Simulation summary

When the gas-phase reaction Co(iPr-amd)2 → Co(iPr-amd)(CH3) + CH3CH(CH3)NCNCH(CH3)CH3 (iPr-amd: N,N'-diisopropylacetamidinate) is calculated with ωB97M-V//PBE0-D3(BJ) (remark: this method missed its lab check on main-group barriers; the saddle lies below the separated products; a bond opens before this saddle, over an unknown barrier), the Eyring activation enthalpy at 298 K (single step) is 236.6 kJ mol⁻¹.

When the gas-phase reaction Ta(NtBu)(OtBu)3 → Ta(NtBu)(OH)(OtBu)2 + Me2C=CH2 is calculated with ωB97M-V//PBE0-D3(BJ) (remark: not checked against measurements), the one-step enthalpy of the transition state relative to the reactants at 298 K is 239.5 kJ mol⁻¹, the one-step Gibbs energy of the transition state relative to the reactants at 298 K and 1 bar is 232 kJ mol⁻¹, the one-step Gibbs energy of the transition state relative to the reactants at 500 K and 1 bar is 227 kJ mol⁻¹ and the one-step Gibbs energy of the transition state relative to the reactants at 700 K and 1 bar is 222 kJ mol⁻¹.

We ran optB88-vdW//PBE0-D3(BJ) on the gas-phase reaction HMe-amd → CH3NC(CH3)NCH2 + H2 (HMe-amd: N,N'-dimethylacetamidine) (remark: the same calculation in ωB97M-V missed its lab check on main-group barriers) and found that its Eyring activation enthalpy at 298 K (single step) is 272.7 kJ mol⁻¹.

When the gas-phase reaction Si(OCH3)3(CH2CH2CH3) + C6H5OH → Si(OCH3)2(OC6H5)(CH2CH2CH3) + CH3OH (second reactant: a molecular model of a phenolic hydroxyl; surface modeled: an oxidised carbon mask, or a resist) is calculated with PW6B95-D3(BJ)//ωB97X-D3(BJ) (remark: not checked against measurements), the 298 K activation enthalpy for the singlet channel measured from the separated-reactant asymptote is 86.1 kJ mol⁻¹.

When the homogeneous gas reaction in which WOCl4 and SiH(CH3)3 swap ligands to yield WH(O)Cl3 and SiCl(CH3)3 is calculated with PBE0-D3(BJ)//ωB97X-D3(BJ) (remark: not checked against measurements), the 298 K activation enthalpy for the singlet channel measured from the separated-reactant asymptote is 44.2 kJ mol⁻¹.

We ran PBE0-D3(BJ) on the gas-phase reaction Cu(iPr-amd) → CuH + CH3CH(CH3)NC(CH3)NC(CH3)CH3 (iPr-amd: N,N'-diisopropylacetamidinate) (remark: the same calculation in ωB97M-V missed its lab check on main-group barriers; the saddle lies below the separated products) and found that its Eyring activation enthalpy at 298 K (single step) is 56.9 kJ mol⁻¹ and its ΔS‡ at 298 K and 1 bar for one step is -17 J/(mol K).

When the reaction CpNi(C3H5)(g) + SiH2Cl2(g) → CpNiH(g) + SiHCl2CH2CHCH2(g) is calculated with PW6B95-D3(BJ)//ωB97X-D3(BJ) (remark: not checked against measurements; the saddle lies below the separated products; part of the path wasn't followed, so the barrier may be higher), the 298 K activation enthalpy for the singlet channel measured from the separated-reactant asymptote is 78.8 kJ mol⁻¹.

When the gas-phase reaction Al(CH3)3 + SiH(NH2)3 → AlH(CH3)2 + Si(CH3)(NH2)3 (second reactant: a molecular model of a hydride on nitride; surface modeled: silicon nitride) is calculated with CCSD(T)//ωB97X-D3(BJ) (remark: not checked against measurements; another of the model's groups binds in the highest saddle, which may lie too low), the 298 K activation enthalpy for the singlet channel measured from the separated-reactant asymptote is 40.3 kJ mol⁻¹.

When the gas-phase reaction Bi(NEtMe)3 → Bi(NHMe)(NEtMe)2 + C2H4 is calculated with ωB97M-V//PBE0-D3(BJ) (remark: not checked against measurements), the one-step enthalpy of the transition state relative to the reactants at 298 K is 256.0 kJ mol⁻¹, the one-step Gibbs energy of the transition state relative to the reactants at 298 K and 1 bar is 257 kJ mol⁻¹, the one-step Gibbs energy of the transition state relative to the reactants at 500 K and 1 bar is 258 kJ mol⁻¹ and the one-step Gibbs energy of the transition state relative to the reactants at 700 K and 1 bar is 259 kJ mol⁻¹.

We ran PBE0-D3(BJ)//ωB97X-D3(BJ) on the gas-phase abstraction Sc(MeCp)3 + H → Sc(cyclo[C(CH2)CHCHCHCH])(MeCp)2 + H2 (remark: the same calculation in ωB97M-V missed its lab check on activation energies) and found that its activation enthalpy at 298 K relative to the separated reactants on the doublet surface is 8.0 kJ mol⁻¹.

When the gas-phase silylation reaction AlF3 + Si2H6 → Al(SiH3)F2 + SiH3F is calculated with PW6B95-D3(BJ)//ωB97X-D3(BJ) (remark: not checked against measurements), the 298 K activation enthalpy for the singlet channel measured from the separated-reactant asymptote is 62.5 kJ mol⁻¹.

When H + SiBr4 → HBr + SiBr3 (abstraction, gas phase) is calculated with PW6B95-D3(BJ)//ωB97X-D3(BJ) (remark: the same calculation in ωB97M-V missed its lab check on activation energies), the activation enthalpy at 298 K relative to the separated reactants on the doublet surface is 31.0 kJ mol⁻¹.

When the gas-phase silylation reaction SiH3N(CH3)2 + Si2H6 → CH3N(CH3)SiH2SiH3 + SiH4 is calculated with PW6B95-D3(BJ)//ωB97X-D3(BJ) (remark: not checked against measurements), the 298 K activation enthalpy for the singlet channel measured from the separated-reactant asymptote is 201.4 kJ mol⁻¹.

We ran PBE0-D3(BJ)//ωB97X-D3(BJ) on the gas-phase silylation Pt(CH2CHCH2)2 + SiH4 → Pt(CH2CHCH2)(SiH3) + CH3CHCH2 (remark: not checked against measurements; the saddle lies below the separated products; part of the path wasn't followed, so the barrier may be higher) and found that its 298 K activation enthalpy for the singlet channel measured from the separated-reactant asymptote is 32.8 kJ mol⁻¹.

We ran PBE0-D3(BJ)//ωB97X-D3(BJ) on the gas-phase ligand exchange Si(CH3)3(N(CH3)2) + Zn(C2H5)2 → Si(CH2CH3)(CH3)3 + Zn(N(CH3)2)(C2H5) (remark: not checked against measurements) and found that its 298 K activation enthalpy for the singlet channel measured from the separated-reactant asymptote is 121.0 kJ mol⁻¹.

When the gas-phase silylation reaction MoOCl4 + SiH2Cl2 → MoO(SiHCl2)Cl3 + HCl is calculated with PW6B95-D3(BJ)//ωB97X-D3(BJ) (ωB97X-V for some structures) (remark: not checked against measurements), the 298 K activation enthalpy for the singlet channel measured from the separated-reactant asymptote is 121.8 kJ mol⁻¹.

We ran PBE0-D3(BJ) on the gas-phase reaction SiH2Cl2 + NH3 → SiH2Cl(NH2) + HCl (remark: not checked against measurements; the saddle lies below the separated products; the barrier from the reactants' complex may be much higher) and found that its one-step barrier height in enthalpy at 298 K with respect to the free reactants is 27.7 kJ mol⁻¹ and its ΔS_act at 298 K, 1 bar (one step, reactants at infinite separation) is -150 J/(mol K).

We ran ωB97M-V//PBE0-D3(BJ) on the gas-phase reaction GeCl3(NHtBu) → GeCl3(NH2) + Me2C=CH2 (remark: not checked against measurements) and found that its one-step enthalpy of the transition state relative to the reactants at 298 K is 266.5 kJ mol⁻¹, its one-step Gibbs energy of the transition state relative to the reactants at 298 K and 1 bar is 262 kJ mol⁻¹, its one-step Gibbs energy of the transition state relative to the reactants at 500 K and 1 bar is 259 kJ mol⁻¹ and its one-step Gibbs energy of the transition state relative to the reactants at 700 K and 1 bar is 256 kJ mol⁻¹.

When the gas-phase reaction Al(N(CH3)2)2Br → AlH(N(CH3)2)Br + CH3NCH2 is calculated with PBE0-D3(BJ) (remark: the same calculation in ωB97M-V missed its lab check on main-group barriers; the saddle lies below the separated products), the Eyring activation enthalpy at 298 K (single step) is 168.6 kJ mol⁻¹ and the ΔS‡ at 298 K and 1 bar for one step is 11 J/(mol K).

We ran r2SCAN-D4//ωB97X-D3(BJ) on the gas-phase abstraction Pt(MeCp)(CH3)3 + NH2 → Pt(cyclo[C(CH2)CHCHCHCH])(CH3)3 + NH3 (remark: the same calculation in ωB97M-V missed its lab check on activation energies) and found that its activation enthalpy at 298 K relative to the separated reactants on the doublet surface is 0.7 kJ mol⁻¹.

We ran PW6B95-D3(BJ)//ωB97X-D3(BJ) on the homogeneous gas reaction in which SiCl4 and AlI3 swap ligands to yield SiCl3I and AlClI2 (remark: not checked against measurements) and found that its 298 K activation enthalpy for the singlet channel measured from the separated-reactant asymptote is 61.4 kJ mol⁻¹.

When the gas-phase reaction WO2Br2 + H2 → WO2HBr + HBr is calculated with ωB97M(2)//PBE0-D3(BJ) (remark: not checked against measurements), the one-step barrier height in enthalpy at 298 K with respect to the free reactants is 151.3 kJ mol⁻¹.

We ran PBE0-D3(BJ) on the gas-phase reaction Rh(hfac)(CO)2 + H2 → RhH(CO)2 + Hhfac (hfac: hexafluoroacetylacetonato) (remark: not checked against measurements; the saddle lies below the separated products; oxidative addition wasn't searched) and found that its one-step barrier height in enthalpy at 298 K with respect to the free reactants is 93.8 kJ mol⁻¹ and its ΔS_act at 298 K, 1 bar (one step, reactants at infinite separation) is -97 J/(mol K).

We ran ωB97M-V on the gas-phase reaction Mo(O)HF2 → MoOF + HF (remark: not checked against measurements; the saddle lies below the separated products; the products need a change of spin) and found that its one-step enthalpy of the transition state relative to the reactants at 298 K is 221.8 kJ mol⁻¹, its one-step Gibbs energy of the transition state relative to the reactants at 298 K and 1 bar is 220 kJ mol⁻¹, its one-step Gibbs energy of the transition state relative to the reactants at 500 K and 1 bar is 219 kJ mol⁻¹, its one-step Gibbs energy of the transition state relative to the reactants at 700 K and 1 bar is 218 kJ mol⁻¹ and its Δ‡S (one step, 298 K, 1 bar) is 7 J/(mol K).

When the gas-phase reaction SiHMe(OEt)2 → SiHMe(OH)(OEt) + C2H4 is calculated with PBE0-D3(BJ) (remark: not checked against measurements), the one-step enthalpy of the transition state relative to the reactants at 298 K is 258.0 kJ mol⁻¹ and the Δ‡S (one step, 298 K, 1 bar) is 2 J/(mol K).

When the gas-phase reaction SiMe3(NHSiMe3) + NH3 → SiMe2(NH2)(NHSiMe3) + CH4 is calculated with ωB97M(2)//PBE0-D3(BJ) (remark: not checked against measurements; the barrier from the reactants' complex may be much higher), the one-step barrier height in enthalpy at 298 K with respect to the free reactants is 207.8 kJ mol⁻¹.

When the gas-phase reaction SiF3(NHEt) → SiF3(NH2) + C2H4 is calculated with r2SCAN-D4//PBE0-D3(BJ) (remark: not checked against measurements), the one-step enthalpy of the transition state relative to the reactants at 298 K is 285.0 kJ mol⁻¹.

We ran CCSD(T)//PBE0-D3(BJ) on the gas-phase reaction AlH3 + H2S → AlH2(SH) + H2 (remark: not checked against measurements; the barrier from the reactants' complex may be much higher) and found that its one-step barrier height in enthalpy at 298 K with respect to the free reactants is 5.8 kJ mol⁻¹.

We ran CCSD(T)//PBE0-D3(BJ) on the gas-phase reaction HfEt4 + H2S → HfEt3(SH) + C2H6 (remark: not checked against measurements; the barrier from the reactants' complex may be much higher) and found that its one-step barrier height in enthalpy at 298 K with respect to the free reactants is 7.4 kJ mol⁻¹.

We ran PBE0-D3(BJ)//ωB97X-D3(BJ) on gas-phase protolytic ligand exchange between TiF4 and (CH3)2NNH2 forming Ti(CH3N(CH3)NH)F3 and HF (remark: the same calculation in ωB97M-V missed its lab check on activation energies; the saddle lies below the separated products) and found that its 298 K activation enthalpy for the singlet channel measured from the separated-reactant asymptote is 19.3 kJ mol⁻¹.

When the gas-phase reaction Si(CH3)3(OCH3) + Si(OCH3)(OSiH3)3 → Si(CH3)3(OSi(OSiH3)3) + CH3OCH3 (second reactant: a molecular model of a methoxy group; surface modeled: silica) is calculated with PBE0-D3(BJ)//ωB97X-D3(BJ) (remark: not checked against measurements), the 298 K activation enthalpy for the singlet channel measured from the separated-reactant asymptote is 300.6 kJ mol⁻¹.

We ran PBE0-D3(BJ)//ωB97X-D3(BJ) on the protolytic elimination of HCl from SiCl4 + H2O2 to form SiCl3OOH in the gas phase (remark: the same calculation in ωB97M-V missed its lab check on activation energies) and found that its 298 K activation enthalpy for the singlet channel measured from the separated-reactant asymptote is 91.4 kJ mol⁻¹.